First-principles data

Task: estimate the GGA-PBEsol result for the (100) face of MnPdP (P4/nmm) (7.3 Å thin film) (remark: doubtful).
Answer: density of states within about 0.2 eV of the Fermi level 0.663 states/eV per atom

Task: estimate the DFT-LDA result for NiTe (R3m).
Answer: density of states within about 0.2 eV of the Fermi level 0.677 states/eV per atom and mean Fermi velocity 4.844 10⁵ m/s

Q: What does vdW-DF3-opt2 give for the (10-10) surface of Mg3Sc3CuGe2 (P-62m) (18.1 Å film)?
A: The density of states within about 0.2 eV of the Fermi level is 0.471 states/eV per atom.

Q: What does r2SCAN meta-GGA give for a thin (100)-oriented layer of PdCu8 (film thickness ~12 Å, {110}-oriented with respect to the parent cubic axes) (remark: doubtful)?
A: The density of states within about 0.2 eV of the Fermi level is 0.320 states/eV per atom.

Task: estimate the MS0 result for the (100) face of ZrNb2N (P4/nmm) (4.9 Å thin film).
Answer: density of states within about 0.2 eV of the Fermi level 0.707 states/eV per atom

Q: What does TM give for the (001) face of PdCu2 (I4/mmm) (4.5 Å thin film)?
A: The density of states within about 0.2 eV of the Fermi level is 0.442 states/eV per atom.

Task: estimate the PBEsol+SOC result for the (100) surface of USbSe (P4/nmm) (4.1 Å film).
Answer: density of states within about 0.2 eV of the Fermi level 1.701 states/eV per atom, largest spin moment on one atom 2.215 μB and largest orbital moment on one atom, in size 2.913 μB

Q: What does r2SCAN meta-GGA give for the (10-10) surface of Sc3RhIn3Sn2 (P-62m) (6.3 Å film)?
A: The density of states within about 0.2 eV of the Fermi level is 0.704 states/eV per atom.

Task: estimate the BEEF-vdW result for the (101) face of TiCuGeSi (P4/nmm) (10.0 Å thin film).
Answer: density of states within about 0.2 eV of the Fermi level 0.640 states/eV per atom

Task: estimate the r2SCAN+SOC result for the (10-10) face of Sc3Pt2Ga3 (P-62m) (12.2 Å thin film).
Answer: density of states within about 0.2 eV of the Fermi level 0.517 states/eV per atom

Task: estimate the HSE06 hybrid DFT result for a thin (110)-oriented layer of AuAg6Zn2 (roughly 11 angstroms thick, using the ordered phase's crystallographic axes, outermost silver atoms replaced by palladium).
Answer: density of states within about 0.2 eV of the Fermi level 0.230 states/eV per atom

Task: estimate the GGA-PBEsol result for YZr2N3 (I4/mmm).
Answer: density of states within about 0.2 eV of the Fermi level 0.266 states/eV per atom

Q: What does GGA-PBEsol give for PdAu2 (R-3m)?
A: The density of states within about 0.2 eV of the Fermi level is 0.435 states/eV per atom.

Q: What does vdW-DF-cx give for Ti4Pd4Zn (I4/mmm)?
A: The density of states within about 0.2 eV of the Fermi level is 0.910 states/eV per atom.

Task: estimate the r2SCAN+SOC result for the (101) surface of Ag5Cu2 (I4/mmm) (11.3 Å film).
Answer: density of states within about 0.2 eV of the Fermi level 0.266 states/eV per atom

Q: What does HSE06 hybrid DFT give for a thin (010)-oriented layer of HfAuN (roughly 10 angstroms thick, using the ordered phase's crystallographic axes, outermost gold atoms replaced by silver) (remark: doubtful)?
A: The density of states within about 0.2 eV of the Fermi level is 0.247 states/eV per atom.

Q: What does GGA-PBEsol give for the (100) surface of PdCuGa (I4mm) (7.7 Å film)?
A: The density of states within about 0.2 eV of the Fermi level is 0.501 states/eV per atom.

Task: estimate the GGA-PBEsol result for the (110) face of Zr2TaFe (P4mm) (6.6 Å thin film).
Answer: density of states within about 0.2 eV of the Fermi level 1.056 states/eV per atom and largest spin moment on one atom 0.000 μB

Task: estimate the GGA-PBEsol result for the (110) face of Sc3PdNi2 (P4/mmm) (4.5 Å thin film).
Answer: density of states within about 0.2 eV of the Fermi level 0.772 states/eV per atom

Task: estimate the HSE06 hybrid DFT result for the (10-11) face of V7Co6 (R-3m) (8.0 Å thin film).
Answer: density of states within about 0.2 eV of the Fermi level 0.808 states/eV per atom

Q: What does HSE12s give for the (10-10) surface of PdNi5 (P-62m) (11.3 Å film)?
A: The density of states within about 0.2 eV of the Fermi level is 0.211 states/eV per atom, the spin polarisation near the Fermi level is 4.07 % and the largest spin moment on one atom is 1.315 μB.

Task: estimate the GGA-PBEsol result for the (110) face of MoRh5Ga4 (P4/mmm) (8.1 Å thin film).
Answer: density of states within about 0.2 eV of the Fermi level 0.664 states/eV per atom

Q: What does TM give for the (10-11) face of Mo6Ni7 (R-3m) (12.1 Å thin film)?
A: The density of states within about 0.2 eV of the Fermi level is 1.284 states/eV per atom.

Task: estimate the GGA-PBEsol result for the (100) face of Sn4PSe3 (I4/mmm) (8.7 Å thin film).
Answer: density of states within about 0.2 eV of the Fermi level 0.481 states/eV per atom